{"compound": "dissociative electron capture by gaseous VOBr₃ to give VBr₃ + O⁻", "method": "B2GP-PLYP-D3(BJ)//ωB97X-D3(BJ)", "remark": "not checked against measurements; the double hybrid and the other functionals disagree; an electronic state is unsure", "thermochemical reaction threshold ΔE(0 K) [eV]": 5.44}
{"compound": "gas-phase dissociative ionization e⁻ + Al(nPr)Cl → Al(nPr)⁺ + Cl + 2 e⁻", "method": "B2GP-PLYP-D3(BJ)//ωB97X-D3(BJ)", "remark": "not checked against measurements", "thermochemical reaction threshold ΔE(0 K) [eV]": 10.96}
{"compound": "gas-phase electron-impact dissociative ionization Al(OH) + e⁻ → OH⁺ + Al + 2e⁻", "method": "ωB97M-V//ωB97X-D3(BJ)", "remark": "not checked against measurements", "thermochemical reaction threshold ΔE(0 K) [eV]": 18.65}
{"compound": "the gas-phase dissociative ionization e⁻ + Mo(acac) → Mo + acac⁺ (rearranged) + 2 e⁻", "system": "acac: acetylacetonato", "method": "B2GP-PLYP-D3(BJ)//ωB97X-D3(BJ)", "remark": "not checked against measurements; a ground state's spin is unsure", "thermochemical reaction threshold ΔE(0 K) [eV]": 11.61}
{"compound": "the gas-phase dissociative electron attachment e⁻ + ScCl2(OiPr) → ScCl(OiPr)⁻ + Cl", "method": "ωB97M-V//ωB97X-D3(BJ)", "remark": "not checked against measurements", "thermochemical reaction threshold ΔE(0 K) [eV]": 4.22}
{"compound": "dissociative electron capture by gaseous CI₂ to give CI + I⁻", "method": "PBE0-D3(BJ)//ωB97X-D3(BJ)", "remark": "not checked against measurements", "thermochemical reaction threshold ΔE(0 K) [eV]": -0.81}
{"compound": "gas-phase dissociative electron attachment e⁻ + RhCp(CO)(PMe3) → Rh(CO)(PMe3)⁻ + Cp", "method": "B2GP-PLYP-D3(BJ)//ωB97X-D3(BJ)", "remark": "not checked against measurements", "thermochemical reaction threshold ΔE(0 K) [eV]": 2.56}
{"compound": "the gas-phase dissociative ionization e⁻ + SiFBr2I → SiBr2I⁺ + F + 2 e⁻", "method": "ωB97M-V//ωB97X-D3(BJ)", "remark": "not checked against measurements", "thermochemical reaction threshold ΔE(0 K) [eV]": 13.76}
{"compound": "the gas-phase dissociative ionization e⁻ + SnMe(CF3) → SnMe⁺ + CF3 + 2 e⁻", "method": "CCSD(T)//ωB97X-D3(BJ)", "remark": "not checked against measurements", "thermochemical reaction threshold ΔE(0 K) [eV]": 9.28}
{"compound": "reaction Ge(OH)₃(g) + e⁻ → Ge(OH)₂⁻(g) + OH(g)", "method": "r²SCAN-D4//ωB97X-D3(BJ)", "remark": "not checked against measurements", "thermochemical reaction threshold ΔE(0 K) [eV]": 1.99}
{"compound": "gas-phase electron-impact dissociative ionization e + WHCl₄ → WCl₄⁺ + H + 2e", "method": "ωB97M-V//ωB97X-D3(BJ)", "remark": "not checked against measurements", "thermochemical reaction threshold ΔE(0 K) [eV]": 10.08}
{"compound": "gas-phase dissociative ionization e⁻ + GeH2(iBu) → GeH2⁺ (as loosely held pieces) + iBu + 2 e⁻", "method": "PBE0-D3(BJ)//ωB97X-D3(BJ)", "remark": "not checked against measurements", "thermochemical reaction threshold ΔE(0 K) [eV]": 10.91}